formula	symmetry	case	method	remark	result
OH-covered monoclinic HfO2(-111) (2.3 terminal OH nm⁻², 2.3 bridging OH nm⁻²)	-	band of the bend of OH bonded to two Hf (one mode per cell) at the reacting site after the step O-MoF5* + H2O → O-MoF4(OH)* + HF (earlier: MoF6 binds at O-H and loses F as HF), 1.3 nm² cell	r2SCAN+rVV10	such values missed their lab check in r2SCAN+rVV10; other bonds also changed, which the equation doesn't show; the product may have lower forms	harmonic wavenumber 748 cm-1
bixbyite yttrium(III) oxide	-	interstitial Ni (Ni_i)	HSE06	a lower state may be missing; less sure for a partly filled d or f shell; a charge may not be stable; the carriers may be the host's own; the host's gap may be too narrow; this method missed its lab check	transition level above valence band (+3/+2) 0.28 eV; transition level below conduction band (+3/+2) 5.37 eV; transition level above valence band (-1/-2) 5.57 eV; transition level below conduction band (-1/-2) 0.08 eV
non-crystalline In-Zn oxide of metal composition In:Zn = 1:3	-	In atom (bonded to 6 O; to 5 O without the defect; 3.42 Å from the defect) at an O vacancy holding two H (charge +2; as one H on metal and a hydroxyl; the missing O was bonded to 4 Zn; nearest metals Zn at 1.9 Å, Zn at 1.9 Å, Zn at 2.1 Å, Zn at 3.2 Å and Zn at 3.4 Å)	r2SCAN	not checked against measurements; a learned potential made the glass; without the cell's charged background, about 0.2 eV higher per unit of positive charge; with the core hole its sign may differ	initial-state In 1s binding-energy shift (relative to its element's mean in the defect-free film) 0.24 eV; initial-state In 1s binding-energy shift (relative to the same atom without the defect) -0.05 eV
TiSi2	Fddd	C54 structure, axes b < a < c, in hydrostatic tension	r2SCAN	-	stiffness of the softest long-wavelength acoustic wave (at 6% mean linear strain) 59.7 GPa; stiffness of the softest long-wavelength acoustic wave (at 8% mean linear strain) 26.7 GPa